At the r2SCAN+rVV10 level, a cluster of 4 Re atoms on the bare monoclinic HfO2(-111) surface (remark: this method missed its lab check; reactions weren't searched for, so a lower one may exist) shows a ΔE (surface-bond-breaking vs lowest-energy intact configuration) of -0.43 eV.
At the HSE06 level, V_Si near the SiO2/4H-SiC(1-100) interface (4H-SiC region, 1.9 Å from interface no. 1, 4 C in the site's first coordination shell) (remark: one site in one model; a metastable level; the defect moves or rebonds away from this site; a broken-symmetry spin state; this method missed its lab check) shows a Fermi level above the 4H-SiC VBM at which charge states 0 and -1 have equal formation energy of 2.64 eV, a thermodynamic charge-transition level ε(0/-1) below the conduction-band minimum of 4H-SiC of 0.49 eV, a (0/-1) charge transition level above the a-SiO2 VBM of 4.79 eV and a depth of the (0/-1) defect level below the conduction band edge of amorphous SiO2 of 2.68 eV.
According to ωB97M-V//ωB97X-D3(BJ), the vapor-phase protonolysis of Zr(N(CH3)2)4 with CH3OH, yielding Zr(N(CH3)2)3(CH3O) + HN(CH3)2 (remark: this method missed its lab check on activation energies) has an enthalpy of activation at 298 K (singlet pathway, from separated reactants) of -40.7 kJ mol⁻¹.
At the HSE06 level, Ba on Al's site in InAlP2 in P-4m2 (with the pure elements as reservoirs) (remark: not checked against measurements) shows a formation energy with the Fermi level at midgap of 1.62 eV, a q minimizing the formation energy E_f(q) at E_F = E_g/2 above the VBM of -1 e, a formation energy in the +2 charge state with the Fermi level at the valence band maximum of 1.85 eV, a formation energy in the 0 charge state with the Fermi level at the valence band maximum of 2.08 eV and a formation energy in the -1 charge state with the Fermi level at the valence band maximum of 2.75 eV.
According to LAK on r2SCAN geometries, an In atom (neighbours O at 2.03, 2.04, 2.17, 2.22, 2.33 and 2.48 Å; nearest metal In at 3.07 Å; 4.85 Å from the defect) at an O vacancy holding one H (charge 0; as H on metal; the missing O was bonded to 2 In, 1 Ga and 1 Zn; nearest metals Zn at 1.9 Å, Ga at 2.0 Å, In at 2.5 Å, In at 3.0 Å and In at 3.6 Å) in amorphous In-Ga-Zn oxide (In:Ga:Zn = 3:2:1) (remark: not checked against measurements; a learned potential made the glass; it may ionize in a larger cell; the isotropic part lacks core polarization; this form is never the stable one in HSE06) has a ¹¹⁵In isotropic hyperfine coupling constant of 181 MHz, a smallest-magnitude principal value of the ¹¹⁵In hyperfine tensor of 179 MHz, a middle eigenvalue of the In-115 hyperfine matrix (ordered by magnitude) of 179 MHz and a largest-magnitude eigenvalue of the In-115 hyperfine matrix of 185 MHz.
According to r2SCAN, CuBe in Pm-3m (in shear on (110) along [001], other stresses relaxed) has an E_strain at shear strain γ = 1.4% of 0.8 meV atom⁻¹, an E_strain at shear strain γ = 3.5% of 5.1 meV atom⁻¹, an E_strain at shear strain γ = 7% of 19.8 meV atom⁻¹ and an E_strain at shear strain γ = 10.5% of 43.4 meV atom⁻¹.
According to transition-state theory on r2SCAN+rVV10, the reaction N-H* + MoO2Cl2 → N-MoO2Cl* + HCl (first ligand exchange) on TaN(0001) (θ phase), NH-terminated with every next-layer N site filled by NH (slab model with a 0.89 nm² lateral cell) (remark: this method missed its lab check on barriers; a higher saddle may lie on the way; a lower path may exist; a structure isn't fully relaxed; its electronic state is in doubt) has a log₁₀ of the first-order rate constant for reaction from the adsorbed state, in s⁻¹, at 100 °C of -0.6, a log₁₀ of the first-order rate constant for reaction from the adsorbed state, in s⁻¹, at 200 °C of 1.9, a log₁₀ of the first-order rate constant for reaction from the adsorbed state, in s⁻¹, at 300 °C of 3.5 and a log₁₀ of the first-order rate constant for reaction from the adsorbed state, in s⁻¹, at 400 °C of 4.7.
According to binary-encounter-Bethe (BEB) theory on G0W0 levels//ωB97X-D3(BJ), gaseous TeH(vinyl) (name: hydrido(vinyl)tellurium) (remark: not checked against measurements) has an energy of the electron-impact ionisation cross-section maximum of 60 eV.
At the rev-vdW-DF2 level, CH3CH2I adsorbed on (111)-oriented iridium after prior adsorption of 1.9 C₅H₅ groups per nm² (slab area 1.61 × 10⁻¹⁴ cm² per cell) (remark: the layer has a lower arrangement that the search missed) shows an adsorbate net charge from Bader charge analysis of 0.19 e, an adsorbate-induced work function change of -0.31 eV and a wavenumber of the stiffest harmonic adsorbate mode of 3031 1/cm.
According to r2SCAN+rVV10, the band of the C-H stretch of CH3 bonded to two Rh (the lower in wavenumber of 2 such; one mode per cell) at the reacting site after the step OMe* → O* + CH3* (earlier: OMe is adsorbed alone) on Rh(111) (clean) (computational cell 1.0 nm² in area) (remark: the product may have lower forms) has an average length of the stretching bonds of 1.147 Å and a Cartesian interatomic force constant along the bond of 18.6 eV/Å².
According to RPBE on PBEsol geometries, Fe_W at the 71° mixed 1/2⟨111⟩ dislocation in tungsten in Im-3m (b = 1/2⟨111⟩, line direction ⟨111⟩, slip plane (110), defect spacing of 8.2 Å along the line) (remark: the same calculation in r2SCAN missed its lab check) has a dislocation binding energy E_b (E_b > 0 means attraction) of 1.04 eV.
According to HSE06 on r2SCAN+rVV10 geometries, perovskite BaTiO3 with 2 Y for Ba and 2 Al for Ti in 8 formula units (one quasi-random cell, stress-free) (remark: not checked against measurements) has an excess energy over a mechanical mixture of 0.75 perovskite BaTiO3 and 0.25 perovskite YAlO3 of 330.0 meV per formula unit.
At the RPBE level, indium arsenide in F-43m (sheared along [-1-12] on (111), cell otherwise free to relax) shows a Cauchy shear stress τ under 21% shear deformation of 4.57 GPa, a Cauchy shear stress τ under 24.5% shear deformation of 5.07 GPa, a Cauchy shear stress τ under 28% shear deformation of 5.41 GPa, a Cauchy shear stress τ under 31.5% shear deformation of 5.47 GPa and a Cauchy shear stress τ under 35% shear deformation of 5.31 GPa.
At the DD-RSH-CAM level, Pt substituting for Al in ordered In0.25Al0.75P in P-43m (ordered phase of the alloy) shows a nearest-neighbour distance d_NN of Pt (neighbour: P), charge -2 of 2.36 Å and a Pt dopant offset from the lattice site at q = -2 of 0.02 Å.
At the rev-vdW-DF2 level, the band of the antisymmetric Hf-Cl stretch of Cl bonded to Hf (one mode per cell) at the reacting site after the step O-H* + O-HfCl3* → (O)2HfCl2* + HCl (earlier: HfCl4 binds at O-H and loses Cl as HCl) on amorphous InGaZnO4 with a surface OH density of 6.9 nm⁻² (computational cell 1.2 nm² in area) (remark: not checked against measurements; one small patch, and a learned potential made the glass; the product may have lower forms) shows an infrared intensity per cell for polarization perpendicular to the surface of 31 km/mol.
According to optB88-vdW//rev-vdW-DF2, the surface reaction MoCl5* + SiCl3* → MoCl4* + SiCl4* on the mixed Mo/Si-terminated (110) surface of tetragonal MoSi2 (remark: this method puts whole depositions too far uphill) has a reaction energy E_rxn, non-interacting separate adsorbates of -0.10 eV.
According to ωB97M-V/SMD//B3LYP-D4, peracetic acid oxidation of the Ge–Ge bond of the Ge model cluster Ge(OH)F2–GeH3 in water (3 extra explicit H2O, [etchant] = 1 M, multistep oxidation pathway) (remark: this method missed its lab check; no saddle was found, so a constrained structure stands in for it) has a Gibbs free energy of the first transition state (Ge-O bond formation and Ge-Ge bond cleavage) relative to the separated reactants at 25 °C of 35.5 kJ mol⁻¹.
According to PBEsol, the band of the rock of CH3 bonded to C (mixed with the Si-O stretch of O bonded to Al and Si; the 2nd highest in wavenumber of 5 such; 3 modes per cell) at the reacting site after the step O-SiMe3* + [AlMe2(OiPr)]2 → O-Al2Me3(OiPr)2* + SiMe4 (earlier: SiMe3(NMe2) binds at O-H and loses NMe2 as HNMe2) on (101)-oriented alpha-cristobalite SiO2 with 4.9 Q3 Si-OH surface sites per nm² (computational cell 1.6 nm² in area) (remark: not checked against measurements; the product may have lower forms) has an infrared intensity per cell for polarization perpendicular to the surface of 200 km/mol.
At the r2SCAN+rVV10 level, the band of the symmetric Ti-O stretch of O bonded to three Ti (the lower in wavenumber of 2 such; 11 modes per cell) on TiN(111), with a full layer of O in the places of the next N (0.9 nm² cell) (remark: such values missed their lab check in r2SCAN+rVV10; an idealized termination) shows a position of the band's lowest-lying mode in the harmonic approximation of 526 1/cm and a maximum harmonic wavenumber among the band's modes of 560 1/cm.
At the HSE06 ΔSCF on r2SCAN+rVV10 geometries level, a surface Zr atom (bonded to 6 O, and to O of the adsorbate; 1.7 Å below the adsorbate-free surface's top heavy atom) beside intact adsorbed BuOH on OH-terminated m-ZrO2(-111) (4.5 bridging OH nm⁻²) (adsorbed at an areal density of 0.75/nm²) (remark: its lab check passed, but had no case like this; its calibration, in a metal, may not carry over; a bond of the surface opens; less sure for a transition metal in a compound) shows a Zr 3d5/2 BE (vs. E_vac of the adsorbate-free surface, one-point calibration to experiment) of 186.18 eV.
At the r2SCAN-D4/SMD//B3LYP-D4 with no outer waters level, the aqueous conversion of [TiCl3(OH)(H2O)2]⁻ (octahedral, doublet) to [TiCl3(OH)(H2O)]⁻ (trigonal bipyramidal, doublet) (water gained or lost referenced to the liquid) (remark: not checked against measurements) shows a standard ΔG at 25 °C of 8.8 kJ mol⁻¹.
According to transition-state theory with Eckart tunneling on r2SCAN-D4//ωB97X-D3(BJ), the gas-phase addition W((CH3)3CN)2(N(CH3)2)2 + SiH2Cl2 → W(SiH2ClNC(CH3)3)((CH3)3CN)(N(CH3)2)2Cl (remark: not checked against measurements; may be far slower at low pressure) has a log10 rate constant (cm3 molecule-1 s-1, 100 °C, high-P limit) of -21.6, a log10 rate constant (cm3 molecule-1 s-1, 200 °C, high-P limit) of -20.6, a log10 rate constant (cm3 molecule-1 s-1, 300 °C, high-P limit) of -19.9 and a log10 rate constant (cm3 molecule-1 s-1, 400 °C, high-P limit) of -19.4.
At the r2SCAN+rVV10 level, the Ruddlesden-Popper phase Sr5Ti4O13 with 1 Ba substituted for Sr in a cell of 2 formula units (stress-free, space group Amm2) (remark: not checked against measurements; its symmetry isn't settled) shows a maximum O displacement from the ideal position of 0.08 Å.
At the RPBE//rev-vdW-DF2 level, CH2CN(ads) on (Ni,Si)-terminated NiSi(111) with preadsorbed Ni (2.6 nm⁻²) (slab area 1.16 × 10⁻¹⁴ cm² per cell) (remark: the same calculation in rev-vdW-DF2 missed its lab check on clean surfaces) shows a formation energy relative to CH4(g), NH3(g) and H2(g) of 3.53 eV and a coverage-induced change in adsorption energy from the clean surface (positive if weaker) of 0.41 eV.
At the TASK level, an In vacancy near the interface of Al2O3 on In-terminated InP(001) (1.2 Å into the InP from interface 1, the upper cation-terminated (001) face of InP against Al2O3, at a site bonded to 2 O + 2 P) (remark: one site in one model; shallow levels aren't counted; the defect moves or rebonds away from this site; includes a wider rearrangement of the stack; a charge may be bound only by the small cell) shows a stable charge state q at E_F = E_V (InP) of 3 e and a thermodynamically stable charge state at E_F = E_CBM in InP of -3 e.
According to PBE0-D3(BJ) on r2SCAN+rVV10 geometries, one H2O molecule in glassy CaMgSi2O6 (most stable location in one simulation box, center-to-nearest-atom distance in undisturbed glass: 2.38 Å, shortest contact: H···O 1.68 Å) (remark: not checked against measurements; a learned potential made the glass; bonds of the glass change; for the intact gas, which may also react with the glass) has a ΔE_sol (free gas → dissolved state, negative if exothermic) of -1.24 eV.
According to r2SCAN (VASP), Zn substituting for Au at the (111) coherent twin boundary in gold in Fm-3m (vs. its position in the bulk host) (remark: not checked against measurements) has a site energy ΔE in a hexagonal (ABA) stacking environment, 0.0 Å from the central plane of the planar defect of -0.010 eV, a site energy at 2.4 Å from the fault center (cubic stacking) of -0.004 eV and a site energy at 4.8 Å from the fault center (cubic stacking) of -0.004 eV.
At the HSE06 level, interstitial H near the interface of Al2O3 on cation-terminated In0.5Ga0.5As(001) (4.4 Å into the amorphous Al2O3 from interface 1, the upper cation-terminated (001) face of In0.5Ga0.5As against Al2O3, bonded to 1 O at charge +1, bonded to 1 Al at charge -1) (remark: one site in one model; one charge is only metastable; this method missed its lab check; includes rebonding) shows a mass-weighted atomic displacement on charge capture or emission, ΔQ (0/-1) of 10.7 amu^½ Å.
According to ωB97M-V//ωB97X-D3(BJ), the gas-phase dissociative electron attachment e⁻ + Se(NH2)(NEt2) → Se(NEt2) + NH2⁻ (remark: not checked against measurements) has a reaction threshold energy from thermochemistry at 0 K of 1.52 eV.
At the optB86b-vdW on r2SCAN geometries level, Pd substituting for N in Nb4N3 in I4/mmm (lowest-energy inequivalent site, rich limits bounded by the elemental phases or spontaneous vacancy formation, competing compounds not considered) (remark: not checked against measurements) shows a dissolution energy of Pd from bulk Pd (Nb-rich) of 4.09 eV and a dissolution energy of Pd from bulk Pd (N-rich) of 6.77 eV.
According to rev-vdW-DF2, Sb-for-Hf substitution in a freestanding 1T-phase HfS2 monolayer has a stable defect charge q (E_F = midgap) of -1 e.
According to TASK, interstitial H near the Si3N4/GaN interfaces on both polar faces (3.7 Å inside GaN from interface 1, where its (0001) Ga face meets Si3N4, bonds to 1 N in charge state +1 and to 2 Ga in charge state -1) (remark: one site in one model; shallow levels aren't counted; its depth differs with its charge) has a stable charge state q at E_F = E_V (GaN) of 1 e and a thermodynamically stable charge state at E_F = E_CBM in GaN of -1 e.